Calculated properties

TaNbMo₂ (space group No. 35), (010) slab, 9.2 Å thick film / HSE / calculated electronic band gap: 0.00 eV
WIr₃ (space group No. 221), (111) slab, 6.7 Å thick film / HSE / calculated electronic band gap: 0.00 eV